Calculated properties

Formula  Space group  Case  Method  Remark  Result
monoclinic ordered W<sub>0.75</sub>Mo<sub>0.25</sub>  C2/m, #12  -  DFT-PBEsol  -  electronic DOS in a window of about ±0.4 eV centered on the Fermi energy 0.523 states/eV per atom
clinopyroxene CoGe<sub>2</sub>O<sub>6</sub>Sr  -  -  DFT-PBEsol  -  cell volume per atom 12.4 Å³ per atom
hexagonal Sc<sub>5</sub>Si<sub>3</sub>  P6<sub>3</sub>/mcm, #193  In<sub>Sc</sub> defect (8-fold site), 1 out of 30  DFT-PBEsol  -  electronic DOS in a window of about ±0.4 eV centered on the Fermi energy 0.694 states/eV per atom
tetragonal ordered Sr<sub>0.5</sub>Ca<sub>0.5</sub>Ag(110) slab  P4/mmm, #123  5.3 Å thick layer  DFT-r2SCAN  -  average nearest-neighbor distance 3.013 Å; slab thickness d between the centres of the outermost atoms 3.044 Å; smallest interatomic separation 2.945 Å
orthorhombic AuNTi<sub>3</sub>  Cmcm, #63  -  PBEsol+DMFT  -  largest lasting magnetic moment of any d shell in the paramagnetic regime 0.147 μB; maximum equal-time d-shell moment 1.606 μB
rhombohedral Al<sub>3</sub>Cu<sub>3</sub>Ni  R3m, #160  -  EAM (force field)  doubtful: it relaxed to a cell whose proportions differ from the given one's by over 8%  cell volume per atom 13.9 Å³ per atom
trigonal P<sub>2</sub>PbSe<sub>6</sub>Sn<sub>2</sub>  P-3, #147  -  PET-OMAD-S (machine-learned potential)  -  cell volume per atom 26.8 Å³ per atom
cubic TeZr<sub>7</sub>  Fm-3m, #225  Br<sub>Te</sub> defect, 1 out of 4  DFT (LDA)  doubtful: it includes the strain energy of another functional's geometry  substitutional energy 1.66 eV
tetragonal Al<sub>5</sub>MoNbTi  P4/mmm, #123  -  rev-vdW-DF2  -  electronic DOS in a window of about ±0.4 eV centered on the Fermi energy 0.623 states/eV per atom
trigonal Al<sub>6</sub>Cu<sub>3</sub>Ir(11-20) slab  P3m1, #156  8.3 Å thick layer  DFT (LDA)  doubtful: it includes the strain energy of another functional's geometry  surface energy γ 1.68 J/m2
trigonal AuNi<sub>2</sub>Sn<sub>2</sub>(11-20) slab  P3m1, #156  8.5 Å thick layer  DFT-PBEsol  -  E<sub>vac</sub> − E<sub>F</sub> 4.67 eV
InGa2Al3Sb6  Pm  -  DFT-r2SCAN  -  length of lattice vector a 6.208 Å; b 4.403 Å; lattice parameter c 13.23 Å
rhombohedral GeHfO<sub>3</sub>  R3m, #160  -  sX-LDA  -  theoretical bandgap 4.33 eV
rhombohedral BiLaO<sub>3</sub>(0001) slab  R-3, #148  9.9 Å thick layer  DFT-r2SCAN  -  surface energy γ 1.07 J/m2
tetragonal HfSbTi  P4/nmm, #129  Bi<sub>Sb</sub> defect, 1 out of 8  DFT-PBEsol  -  electronic DOS in a window of about ±0.4 eV centered on the Fermi energy 0.651 states/eV per atom
monoclinic O<sub>4</sub>SrW  C2/c, #15  Ti<sub>Sr</sub> defect, 1 out of 4  TASK  -  net μ<sub>spin</sub> per cell 2 μB; largest on-site spin moment 1.326 μB
rhombohedral As<sub>3</sub>Cd<sub>2</sub>KMg<sub>2</sub>(11-20) slab  R-3m, #166  8.8 Å thick layer  SOGGA  -  electron affinity χ 3.44 eV
cubic F<sub>6</sub>MoNaTl<sub>2</sub>  Fm-3m, #225  In<sub>Tl</sub> defect, 1 out of 6  DFT-r2SCAN  -  net μ<sub>spin</sub> per cell 9 μB; largest on-site spin moment 1.966 μB
tetragonal CuIr<sub>2</sub>Ta  I4/mmm, #139  Ru<sub>Ir</sub> defect, 1 out of 16  DFT-r2SCAN  -  length of lattice vector a 4.010 Å; lattice parameter c 7.182 Å; doped-site bond distance d<sub>avg</sub>, averaged over the 12 nearest neighbours 2.734 Å; atomic volume change ΔΩ/Ω<sub>0</sub> -0.098 %
tetragonal CeS<sub>2</sub>  P4/nmm, #129  Se<sub>S</sub> defect (8-fold site), 1 out of 16  MGGAC  -  electronic DOS in a window of about ±0.4 eV centered on the Fermi energy 0.448 states/eV per atom; spin polarization near the Fermi level 59.70 %; largest on-site spin moment 0.836 μB
orthorhombic Pd<sub>2</sub>Ta  Immm, #71  As<sub>Pd</sub> defect, 1 out of 18  r²SCAN+D3(BJ)-ATM  -  electronic DOS in a window of about ±0.4 eV centered on the Fermi energy 0.505 states/eV per atom
tetragonal C<sub>2</sub>HfNTi<sub>2</sub>(110) slab  I4mm, #107  6.6 Å thick layer  DFT-PBEsol  -  electronic DOS in a window of about ±0.2 eV centered on the Fermi energy 0.276 states/eV per atom
tetragonal Co<sub>2</sub>Ni  I4<sub>1</sub>/amd, #141  -  PET-OMat-S (machine-learned potential)  -  cell volume per atom 10.8 Å³ per atom
RuCo2NiAl4  C2  Mn substituting for Ru, 1 in 4  r²SCAN+rVV10  -  electronic DOS in a window of about ±0.4 eV centered on the Fermi energy 0.321 states/eV per atom; spin polarization near the Fermi level 24.67 %; net μ<sub>spin</sub> per cell 7.168 μB; largest on-site spin moment 3.210 μB